At the r²SCAN level, Ca2MgPt3Al4 [P-4m2] shows an average Bader volume per Ca atom of 13.8 Å³, an average Bader volume per Mg atom of 6.6 Å³, an average Bader volume per Pt atom of 37.4 Å³ and an average Bader volume per Al atom of 11.6 Å³.

At the r²SCAN level, NdAg2In [Fm-3m] shows an average Bader volume per Nd atom of 19.8 Å³, an average Bader volume per Ag atom of 22.8 Å³ and an average Bader volume per In atom of 23.6 Å³.

At the r²SCAN level, In2AlF9 [P321] shows an average Bader volume per In atom of 11.0 Å³, an average Bader volume per Al atom of 3.0 Å³ and an average Bader volume per F atom of 15.9 Å³.

At the r²SCAN level, Sc6IrTe2 [P-62m] shows an average Bader volume per Sc atom of 13.9 Å³, an average Bader volume per Ir atom of 39.8 Å³ and an average Bader volume per Te atom of 37.8 Å³.

At the r²SCAN level, ScAu2Al4 [Pnma] shows an average Bader volume per Sc atom of 12.2 Å³, an average Bader volume per Au atom of 35.7 Å³ and an average Bader volume per Al atom of 9.7 Å³.

According to r2SCAN+rVV10, C8H9NO3 [P-1] has an average Bader volume per C atom of 8.5 Å³, an average Bader volume per H atom of 5.6 Å³, an average Bader volume per O atom of 15.8 Å³ and an average Bader volume per N atom of 13.3 Å³.

At the r²SCAN level, BaSr3Ag4 [Pm] shows an average Bader volume per Ba atom of 32.4 Å³, an average Bader volume per Sr atom of 24.0 Å³ and an average Bader volume per Ag atom of 39.4 Å³.

At the r²SCAN level, TiWP2 [Imm2] shows an average Bader volume per Ti atom of 9.4 Å³, an average Bader volume per W atom of 15.3 Å³ and an average Bader volume per P atom of 17.1 Å³.

At the r²SCAN level, YNi2Si [P63/mmc] shows an average Bader volume per Y atom of 15.2 Å³, an average Bader volume per Ni atom of 15.6 Å³ and an average Bader volume per Si atom of 16.6 Å³.

At the r²SCAN level, Sr2RhZn3Sn4 [P-4m2] shows an average Bader volume per Sr atom of 20.3 Å³, an average Bader volume per Rh atom of 24.6 Å³, an average Bader volume per Zn atom of 19.5 Å³ and an average Bader volume per Sn atom of 28.5 Å³.

According to r2SCAN+rVV10, Pd2VTe3 [P21/m] has an average Bader volume per Pd atom of 18.7 Å³, an average Bader volume per V atom of 11.2 Å³ and an average Bader volume per Te atom of 31.3 Å³.

According to r2SCAN+rVV10, La2HCl3 [C2/m] has an average Bader volume per La atom of 24.6 Å³, an average Bader volume per H atom of 10.9 Å³ and an average Bader volume per Cl atom of 30.5 Å³.

At the r²SCAN level, BaCa2MoN4 [Pbca] shows an average Bader volume per Ba atom of 25.8 Å³, an average Bader volume per Ca atom of 13.1 Å³, an average Bader volume per Mo atom of 11.6 Å³ and an average Bader volume per N atom of 18.7 Å³.

According to r²SCAN, ZnInSnS4 [Imma] has an average Bader volume per Zn atom of 14.2 Å³, an average Bader volume per In atom of 15.0 Å³, an average Bader volume per Sn atom of 17.2 Å³ and an average Bader volume per S atom of 27.0 Å³.

According to r²SCAN, Pb2ScNbO6 [P21/c] has an average Bader volume per Pb atom of 19.6 Å³, an average Bader volume per Sc atom of 8.2 Å³, an average Bader volume per Nb atom of 8.8 Å³ and an average Bader volume per O atom of 12.9 Å³.

According to r2SCAN+rVV10, Ag2In2SeS3 [C2] has an average Bader volume per Ag atom of 22.7 Å³, an average Bader volume per In atom of 19.4 Å³, an average Bader volume per Se atom of 32.1 Å³ and an average Bader volume per S atom of 27.9 Å³.

At the r2SCAN+rVV10 level, NbTeS4 [P-1] shows an average Bader volume per Nb atom of 12.1 Å³, an average Bader volume per Te atom of 32.3 Å³ and an average Bader volume per S atom of 24.8 Å³.

According to r2SCAN+rVV10, C14H32Br6P2Se [P-1] has an average Bader volume per C atom of 9.6 Å³, an average Bader volume per H atom of 6.4 Å³, an average Bader volume per P atom of 7.8 Å³, an average Bader volume per Se atom of 22.9 Å³ and an average Bader volume per Br atom of 37.5 Å³.

At the r²SCAN level, LaNi4Rh [Cmmm] shows an average Bader volume per La atom of 19.2 Å³, an average Bader volume per Ni atom of 12.6 Å³ and an average Bader volume per Rh atom of 18.3 Å³.

At the r2SCAN+rVV10 level, Cs4YI7 [C2/m] shows an average Bader volume per Cs atom of 40.9 Å³, an average Bader volume per Y atom of 15.8 Å³ and an average Bader volume per I atom of 55.1 Å³.

According to r2SCAN+U+rVV10, Fe2VBr8 [C2/m] has an average Bader volume per Fe atom of 12.3 Å³, an average Bader volume per V atom of 11.6 Å³ and an average Bader volume per Br atom of 35.8 Å³.

At the r²SCAN level, Ba2Pt4SnGe3 [P-4m2] shows an average Bader volume per Ba atom of 23.8 Å³, an average Bader volume per Pt atom of 24.5 Å³, an average Bader volume per Sn atom of 19.6 Å³ and an average Bader volume per Ge atom of 17.2 Å³.

According to r2SCAN+rVV10, Rb7NbAs4 [Pmn21] has an average Bader volume per Rb atom of 30.6 Å³, an average Bader volume per Nb atom of 18.1 Å³ and an average Bader volume per As atom of 48.2 Å³.

At the r²SCAN level, Ba2Sr2In3 [R-3m] shows an average Bader volume per Ba atom of 37.4 Å³, an average Bader volume per Sr atom of 24.1 Å³ and an average Bader volume per In atom of 54.3 Å³.